Calculated properties

Formula  Space group  Functional  Result
HfSnTe4  Cmc21  r2SCAN+rVV10 with independent particles and r2SCAN+rVV10's gap, at long wavelengths  long-wave birefringence by independent particles 0.671; long-wave refractive index by independent particles 3.75
hexagonal B6 Li1 Mo2  P6/mmm, No. 191  r²SCAN  depth of absorption at 30.4 nm by TDDFT 15.8 nm; depth of absorption at 58.4 nm by TDDFT 7.2 nm; reflectance at 30.4 nm by TDDFT 1.06 %; reflectance at 58.4 nm by TDDFT 36.0 %
WMn2B4  Immm  phonons alone in PBEsol, with the spins held in order, at 300 K  phonon-limited resistivity at 300 K 12.27 μΩ cm; phonon-limited mean free path of electrons at 300 K 15.5 nm
SrPtCl6  R-3m  r2SCAN+D3  net moment 0.00 μB per atom